Simulation summary

amorphous ternary oxide containing indium and gallium in a mole ratio of 3 to 1, In atom (bonded to 6 O; to 5 O without the defect; 2.82 Å from the defect) at interstitial H (charge -1; as a hydroxyl; nearest metals In at 2.6 Å, In at 2.8 Å, In at 2.8 Å, In at 2.9 Å and Ga at 3.0 Å)
functional: LAK on r²SCAN geometries
remark: such values missed their lab check, which had only other elements; a learned potential made the glass; the structure isn't a minimum in HSE06; it may ionize in a larger cell; metals trap two of the electrons, and in HSE06 such forms are almost never as stable as charge +1; includes a lasting rearrangement of the glass
C_Q(¹¹⁵In): -52 MHz

EtSH adsorbed on amorphous SiO2 with 2.1 OSiMe3 and 2.1 OH per nm², molecularly adsorbed at 0.69 per nm²
functional: r²SCAN+rVV10
remark: distant slab atoms move, so it may depend on the cell's size; one small patch, and a learned potential made the glass; the surface is metastable, as it has a lower form
E$_{def}$(surface): 0.24 eV
E$_{def}$(adsorbate): 0.03 eV
ΔE$_{int}$ of the deformed adsorbate and slab: -0.77 eV
nonlocal dispersion contribution to the adsorption energy: -0.29 eV

CH$_{3}$CCH bound to the (001) face of β-Mo$_{2}$N terminated by both molybdenum and nitrogen
functional: detailed balance with unit sticking on r²SCAN+rVV10//rev-vdW-DF2
remark: the same calculation in rev-vdW-DF2 missed its lab check on binding energies
base-10 logarithm of the desorption rate constant in s⁻¹ at 200 °C: -14.0
base-10 logarithm of the desorption rate constant in s⁻¹ at 300 °C: -8.4
base-10 logarithm of the desorption rate constant in s⁻¹ at 400 °C: -4.6

V_O in a-In-Ga-O (In:Ga = 1:5), realization no. 8 of the 180-atom cell
functional: HSE06
remark: a learned potential made the glass; not checked against measurements; the RPA puts such levels lower in energy
+2/0 transition level depth below the conduction band edge, from the global-minimum site of each charge state: -0.05 eV